Computed values

NbFeRh6 (P4/mmm) was studied in r²SCAN (remark: metallic, and in good metals electrons carry most of the heat), where its bulk over shear modulus equals 1.85, its longitudinal sound speed equals 6.27 km/s, its transverse sound speed equals 3.51 km/s, its mean sound speed equals 3.91 km/s, its Debye temperature equals 483 K and its minimum lattice thermal conductivity equals 1.3 W/(m K).

Within r2SCAN+rVV10, TlTaSBr4 (C2) is found to have a formation energy of -1.02 eV per atom.